Computed values

According to r²SCAN, Cl-substituted GaN (P63mc, N-site dopant fraction 2.78%, dopant concentration 1.2×10²¹ cm⁻³) (periodic array of neutral dopants, at the undoped r2SCAN lattice, no spin-orbit coupling) (remark: not checked against measurements) has an rms electron–defect scattering matrix element of the dopant multiplied by supercell volume Ω, for q = 0.61 Å⁻¹ at 1.21 eV from the conduction band edge of 80 eV Å³.